First-principles data

compound & space group & system & functional & remark & result \\
\hline
Ta-Pd compound TaPd5 & No. 65 & (010) in-plane biaxial strain of +2.4% & WC & - & electronic density of states near the Fermi level (within about 0.2 eV) 0.543 states/eV per atom \\
hafnium titanium telluride (Hf2TiTe6) & No. 164 & (0001) in-plane biaxial strain of +1% & rVV10 & - & electronic density of states near the Fermi level (within about 0.2 eV) 0.397 states/eV per atom; E_strained − E_unstrained 1.612 meV atom⁻¹; avg. in-plane stress (+ = tension) 0.868 GPa \\
ScLa2 & C2/c & - & AM05 & - & electronic density of states near the Fermi level (within about 0.2 eV) 1.811 states/eV per atom \\
1T-titanium ditelluride & No. 164 & +0.5% strain applied along the [1-100] axis & SCAN+rVV10 & - & electronic density of states near the Fermi level (within about 0.2 eV) 0.433 states/eV per atom; average Fermi velocity 4.058 10⁵ m/s; E_strained − E_unstrained 0.039 meV atom⁻¹; longitudinal stress in uniaxial tension (+) or compression (−) 0.244 GPa \\
Rh-Co-Ga compound Rh3CoGa2 & No. 164 & - & DFT-HSE06 & - & electronic density of states near the Fermi level (within about 0.2 eV) 0.175 states/eV per atom; spin polarisation near the Fermi level -7.84 %; largest on-site spin moment 2.396 μB \\
Cu-Zn-In compound CuZnIn2 & No. 194 & constrained to the IrZnIn2 lattice & DFT-PBEsol & doubtful & electronic density of states near the Fermi level (within about 0.2 eV) 0.292 states/eV per atom \\
Ti-Rh compound Ti2Rh & No. 139 & (100) in-plane biaxial strain of -0.5% & DFT-HSE06 & - & electronic density of states near the Fermi level (within about 0.2 eV) 0.323 states/eV per atom; average Fermi velocity 5.502 10⁵ m/s; E_strained − E_unstrained 0.830 meV atom⁻¹; avg. in-plane stress (+ = tension) -1.804 GPa \\
Zr-V-W compound ZrVW & No. 129 & constrained to the TiVW lattice & DFT-PBEsol & - & electronic density of states near the Fermi level (within about 0.2 eV) 1.111 states/eV per atom; direction-averaged ω_p 5.764 eV; basal-plane Drude plasma energy ħω_p 6.305 eV; ω_p ∥ c 4.493 eV; directionally averaged resistivity–mean free path product 6.339 10⁻¹⁶ Ω m²; ρλ figure of merit for basal-plane transport 5.285 10⁻¹⁶ Ω m² \\
TiMoSe4 & P-6m2 & - & rVV10 & - & electronic density of states near the Fermi level (within about 0.2 eV) 0.312 states/eV per atom \\
Sc-Ag-Al compound Sc4AgAl3 & No. 139 & - & HISS & - & electronic density of states near the Fermi level (within about 0.2 eV) 0.444 states/eV per atom \\
Ru2Cu & P63/mmc & - & DFT-HSE06 & - & electronic density of states near the Fermi level (within about 0.2 eV) 0.871 states/eV per atom \\
Ag-Cu-Bi compound AgCuBi & No. 12 & - & AM05 & - & electronic density of states near the Fermi level (within about 0.2 eV) 0.371 states/eV per atom \\
CoSn2 (cobalt distannide) & No. 140 & +2.4% [100] uniaxial strain, lateral dimensions fixed & DFT-r2SCAN & - & electronic density of states near the Fermi level (within about 0.2 eV) 0.451 states/eV per atom; E_strained − E_unstrained 6.992 meV atom⁻¹; longitudinal stress in uniaxial tension (+) or compression (−) 5.034 GPa \\
RuW3CN3 & No. 187 & - & WC & - & electronic density of states near the Fermi level (within about 0.2 eV) 0.528 states/eV per atom \\
Cd-Cu compound Cd5Cu & No. 164 & constrained to the Ag5Cu lattice & optB88-vdW & - & electronic density of states near the Fermi level (within about 0.2 eV) 0.264 states/eV per atom \\
zirconium molybdenum tungsten silicide (Zr3MoW2Si3) & No. 38 & - & optPBE-vdW & - & electronic density of states near the Fermi level (within about 0.2 eV) 1.047 states/eV per atom \\
zirconium niobium carbide (Zr3Nb3C4) & No. 5 & - & optPBE-vdW & - & electronic density of states near the Fermi level (within about 0.2 eV) 0.651 states/eV per atom \\
GeSi3 & No. 9 & +1.5% strain applied along the [100] axis & GFN1-xTB (tight binding) & - & electronic density of states near the Fermi level (within about 0.2 eV) 0.110 states/eV per atom; E_strained − E_unstrained 1.508 meV atom⁻¹; longitudinal stress in uniaxial tension (+) or compression (−) 1.452 GPa \\
Pt-Ni-Ga compound PtNiGa & No. 194 & - & rev-vdW-DF2 & doubtful: the average over energy may be far from the value at the Fermi level itself, and can even change the other way & electronic density of states near the Fermi level (within about 0.2 eV) 0.389 states/eV per atom \\
TaNb3AsP3 & Pmm2 & - & OFR2 & - & electronic density of states near the Fermi level (within about 0.2 eV) 0.126 states/eV per atom \\
Al (aluminum) & No. 139 & - & rSCAN & - & electronic density of states near the Fermi level (within about 0.2 eV) 0.404 states/eV per atom \\
Mn4Fe2GeSi & No. 115 & under 8 GPa & DFT-HSE06 & doubtful: the run may have ended in a false, metastable or unconverged electronic or spin state & electronic density of states near the Fermi level (within about 0.2 eV) 0.399 states/eV per atom; spin polarisation near the Fermi level -40.76 %; largest on-site spin moment 4.029 μB \\
Pd-Ga compound PdGa7 & No. 225 & - & DFT-PBEsol & - & electronic density of states near the Fermi level (within about 0.2 eV) 0.408 states/eV per atom; single-crystal elastic constant C11 88.05 GPa; single-crystal elastic constant C12 72.89 GPa; single-crystal elastic constant C44 -3.20 GPa \\
Zr-Ti-Pt compound ZrTiPt & No. 129 & - & HSE03 & - & electronic density of states near the Fermi level (within about 0.2 eV) 0.469 states/eV per atom \\
magnesium aluminum nitride (Mg3AlN3) & No. 123 & - & DFT-PBEsol & - & electronic density of states near the Fermi level (within about 0.2 eV) 0.401 states/eV per atom; G_H 32.42 GPa; VRH Young's modulus 88.24 GPa; single-crystal elastic constant C11 182.0 GPa; single-crystal elastic constant C12 77.37 GPa; single-crystal elastic constant C13 48.98 GPa \\
VWSe3Te & No. 156 & constrained to the TaWSe3Te lattice & DFT (LDA) & - & electronic density of states near the Fermi level (within about 0.2 eV) 0.391 states/eV per atom; spin polarisation near the Fermi level -5.34 %; largest on-site spin moment 0.627 μB \\
Ag-Cu-Al compound AgCuAl6 & No. 65 & - & DFT-HSE06 & doubtful: the k-mesh, or the interpolation on it, may be too coarse & electronic density of states near the Fermi level (within about 0.2 eV) 0.299 states/eV per atom \\
RuAg3 & P-6m2 & - & BEEF-vdW & - & electronic density of states near the Fermi level (within about 0.2 eV) 0.623 states/eV per atom; spin polarisation near the Fermi level -25.26 % \\
Zr3S4Te2 & No. 164 & - & TPSS & - & electronic density of states near the Fermi level (within about 0.2 eV) 0.253 states/eV per atom \\
Sr6AsN & No. 12 & -3% strain applied along the [100] axis & DFT-PBEsol & - & electronic density of states near the Fermi level (within about 0.2 eV) 0.838 states/eV per atom; E_strained − E_unstrained 3.730 meV atom⁻¹; longitudinal stress in uniaxial tension (+) or compression (−) -0.890 GPa \\
Ta-Ni-Al compound TaNi2Al & No. 225 & (001) in-plane biaxial strain of -0.5% & DFT-PBEsol & - & electronic density of states near the Fermi level (within about 0.2 eV) 0.580 states/eV per atom; average Fermi velocity 3.606 10⁵ m/s; E_strained − E_unstrained 0.240 meV atom⁻¹; avg. in-plane stress (+ = tension) -0.674 GPa \\
WMoPt2 & P4/mmm & on the lattice of WMoRh2 & SCAN & - & electronic density of states near the Fermi level (within about 0.2 eV) 0.845 states/eV per atom; average Fermi velocity 3.941 10⁵ m/s \\